N2H4(ads) → 2 NH2(ads) on Mo(110) with 10.7 preadsorbed F atoms per nm², supercell area of 1.12 nm²; optB88-vdW//rev-vdW-DF2 (remark: not checked against measurements; the layer has a lower arrangement that the search missed); reaction energy (each species adsorbed separately) -2.09 eV
bare Ru(0001) surface, reaction [C6H17N2Si]* + CoCp(CO)2 → [C6H17N2Si]Co(C5H5)(CO)* + CO (CoCp(CO)2 = dicarbonyl(cyclopentadienyl)cobalt) at a full inhibitor layer of bis(dimethylamino)dimethylsilane (bound by SiMe2(NMe2)2 → SiC6H17N2* + ½ H2; 1.9 per nm²), surface cell area 1.57 nm²; rev-vdW-DF2//r2SCAN+rVV10 (remark: not checked against measurements); reaction energy (from the separated reactants to the adsorbed products) 1.23 eV; reaction energy (from the separated reactants to the separated products) 1.49 eV